Mo(CO)6(a) → Mo(CO)5(a) + CO(a) on the molybdenum (111) surface was studied in rev-vdW-DF2, where its Mo-C bond length in the transition state (breaking bond) equals 2.49 Å, its ν_imag of the transition state (magnitude, slab frozen) equals 43 cm⁻¹, its Bader charge on the adsorbate in the transition state (net) equals -3.22 e and its change in forward activation energy on including zero-point energy equals -0.01 eV.